{"compound": "unsupported 6-cation-layer HfO2 (010) slab cleaved from the monoclinic P21/c phase", "system": "with 1 NH in place of 1 O per face in a 26 Å² surface unit cell", "method": "r2SCAN+rVV10", "remark": "not checked against measurements", "effective coordination number (ECoN) of cation layer 1, counted from the surface (average of the two surfaces)": 5.4, "effective coordination number (ECoN) of cation layer 2, counted from the surface (average of the two surfaces)": 6.6, "effective coordination number (ECoN) of cation layer 3, counted from the surface (average of the two surfaces)": 6.6}
{"compound": "slab model of the orthorhombic Pca21 ZrO2 (001) surface (free-standing, 6 cation layers)", "system": "[001] polar axis, NH groups replacing oxygen one for one, 2 per 27 Å² on each face, face polarity from the unrelaxed cut", "method": "r2SCAN+rVV10", "remark": "not checked against measurements; the film left that phase as it relaxed, and what it became depends on the search", "ECN of cation layer 1 from the P+ surface": 4.9, "ECN of cation layer 2 from the P+ surface": 6.4, "ECN of cation layer 3 from the P+ surface": 6.6, "ECN of cation layer 4 from the P+ surface": 6.6, "ECN of cation layer 5 from the P+ surface": 6.4, "ECN of cation layer 6 from the P+ surface": 4.9}